DFT results

1. amorphous-phase InGaZnO4, O atom (bonded to 1 In, 2 Ga and 1 Zn; 3.50 Å from the defect) at interstitial H (charge +1; as a hydroxyl; nearest metals Zn at 2.2 Å, Zn at 2.4 Å, Zn at 2.7 Å, In at 2.7 Å and In at 2.9 Å): HSE06 on r2SCAN geometries (remark: such values missed their lab check; a learned potential made the glass; the sign means little, as η is near 1) electric quadrupole coupling constant C_Q of the O-17 nucleus -3.73 MHz